Computed values

MgO (magnesium oxide) [Fm3̄m], B-for-Mg substitution neighboring a B-for-Mg substitution, charge 0, C2 symmetry, local vibrational mode: the 4th highest of 6, shared by the defect's B and B by r²SCAN (remark: the structure may be metastable in r2SCAN) -> fraction of the mode's kinetic energy on the other of the two defect B atoms 0.31, fraction of the mode's kinetic energy on one of the two B atoms of the defect 0.30, fraction of the mode's kinetic energy on an O atom 1.49 Å from the defect's B (larger fraction of 2 such atoms) 0.04, kinetic energy distribution (KED) fraction for the more weakly contributing of 2 O atoms located 1.49 Å from the defect B 0.04, fraction of the mode's kinetic energy on an O atom 1.62 Å from the defect's B (larger fraction of 2 such atoms) 0.04, kinetic energy distribution (KED) fraction for the more weakly contributing of 2 O atoms located 1.62 Å from the defect B 0.04
amorphous HfO₂ surface bearing 6.7 OH groups per nm², H2O adsorbed on a full inhibitor layer of hexamethyldisilazane (bound by SiMe3(NHSiMe3) + H* → SiC3H9* + SiC3H11N; 2.5 per nm²), 1.19 nm² of surface per supercell by transition-state theory on HSE06-D3(BJ)//r2SCAN+rVV10 (remark: r2SCAN+rVV10 missed its lab check on layers' densities and losses; one patch of a glass that a learned potential made) -> Arrhenius activation energy of molecular desorption at 250 °C 0.78 eV, log10(k_des/s⁻¹) for molecular desorption at 150 °C 7.3, log10(k_des/s⁻¹) for molecular desorption at 250 °C 9.1, log10(k_des/s⁻¹) for molecular desorption at 350 °C 10.2, log10(k_des/s⁻¹) for molecular desorption at 450 °C 11.1
CuAl2 [I4/mcm], Re on Al's site by RPBE + defect scattering theory (remark: not checked against measurements) -> Tr(Δρ_0)/(3c) (c → 0) 18.1 μΩ cm per at.%
the gas-phase dissociative ionization e⁻ + BiO → Bi + O⁺ + 2 e⁻ by PBE0-D3(BJ)//ωB97X-D3(BJ) (remark: not checked against measurements) -> thermodynamic threshold (T = 0 K) 17.30 eV
uncovered (100) face of Si₀.₅Ge₀.₅, reconstructed into asymmetric dimers with primitive (2×2) periodicity, surface Ge atom (bonded to Si and 2 Ge; level with the surface's top heavy atom) by r2SCAN+rVV10 (remark: one random arrangement of the alloy) -> d(Ge–Si) 2.46 angstrom, length of the shortest germanium–germanium bond 2.52 angstrom, largest bond length d(Ge–Ge) 2.55 angstrom
amorphous InGaZnO4 of low density (5.24 g/cm³), O atom (bonded to 2 In, 1 Ga and 1 Zn; 3.44 Å from the defect) at interstitial H (charge -1; as a hydroxyl; nearest metals Ga at 2.3 Å, Zn at 2.6 Å, Ga at 2.7 Å, Ga at 3.0 Å and In at 3.6 Å) by r²SCAN (remark: such values missed their lab check; a learned potential made the glass; metals trap two of the electrons, and in HSE06 such forms are almost never as stable as charge +1) -> ¹⁷O quadrupolar coupling constant C_Q -2.62 MHz, η_Q 0.57
pristine (100) surface of TiN, RuO4 adsorbed on a full inhibitor layer of pyridine (bound by pyridine → C5H4N* + ½ H2; 4.5 per nm²), 1.78 nm² of surface per supercell by optB88-vdW//r2SCAN+rVV10 (remark: not checked against measurements; its electronic state is in doubt; the adsorbed precursor is ionized, so this holds only at about one per cell) -> adsorption energy for molecular (undissociated) adsorption, negative if favorable -1.63 eV
the aqueous cleavage of the P-O bond of PO(OH)2-OSi(OH)3 (a cluster model of phosphosilicate glass) by HF, 3 further explicit waters, etchant at 1 mol/L, associative path by ωB97M-V/SMD//B3LYP-D4 (remark: this method missed its lab check) -> E_el(reactant complex) − E_el(separated reactants) -64.2 kJ mol⁻¹, electronic energy of the first transition state (P–F bond formation with hydrogen transfer) with respect to the isolated reactants 5.6 kJ mol⁻¹, electronic energy change on forming the intermediate adduct from the isolated reactants -13.0 kJ mol⁻¹, electronic energy at the second saddle point (breaking P···O bond, 2 transfers of H) with the separated reactants taken as zero 35.8 kJ mol⁻¹, E_elec(PC) rel. to isolated reactants -67.6 kJ mol⁻¹
α-WB [I41/amd], r2SCAN structure by LAK -> ρ₀λ product along a (constant mean free path approximation) 9.14 ×10⁻¹⁶ Ω m², product of bulk resistivity and electron mean free path for current along c, with constant mean free path 14.6 ×10⁻¹⁶ Ω m², product of bulk resistivity and electron mean free path ρ_0λ (constant λ, conductivity averaged over directions) 10.4 ×10⁻¹⁶ Ω m²
WCl₅ at the H-terminated 4H-SiC(0001) surface, one H atom per topmost Si, non-dissociative adsorption, θ = 1.02 nm⁻² by rev-vdW-DF2//r2SCAN+rVV10 (remark: not checked against measurements) -> E_slab+ads − E_slab − E_ads,free -0.34 eV
clean (0001) facet of Ru, reaction Ru(tmm)(CO)3 → C7H5O3Ru* + H* (by C-H scission; Ru(tmm)(CO)3 = tricarbonyl(trimethylenemethane)ruthenium) at a full inhibitor layer of CF3COOH (bound by CF3COOH → C2O2F3* + ½ H2; 6.3 per nm²), A = 1.57 nm², P = 10 Pa by transition-state theory on rev-vdW-DF2//r2SCAN+rVV10 (remark: not checked against measurements; a surface atom is drawn up, over an unknown barrier; from a constrained structure, not a true saddle; the inhibitors move aside, over an unknown barrier; with estimated vibrations) -> log10 of the first-order rate constant for reaction of the adsorbed species, in s⁻¹, at 250 °C -57.2
2H-aluminum nitride, B-for-Al substitution neighboring H in an interstitial position, lowest-energy structure taken separately for each charge by HSE (remark: not checked against measurements) -> hydrostatic strain-induced shift in formation energy for charge state q = +1 at ΔV/V = -1.5%, with E_F at the valence band maximum -65 meV, hydrostatic strain-induced shift in formation energy for charge state q = +1 at ΔV/V = +1.5%, with E_F at the valence band maximum 61 meV, strain-induced shift in formation energy under -2% in-plane biaxial strain on (001), q = +1, E_F = E_VBM -242 meV, strain-induced shift in formation energy under +2% in-plane biaxial strain on (001), q = +1, E_F = E_VBM 201 meV, formation energy at -1% strain under [100] uniaxial stress relative to the unstrained crystal, charge state +1, energetically most favourable orientation, Fermi level at the valence band maximum -127 meV, formation energy at +1% strain under [100] uniaxial stress relative to the unstrained crystal, charge state +1, energetically most favourable orientation, Fermi level at the valence band maximum -2 meV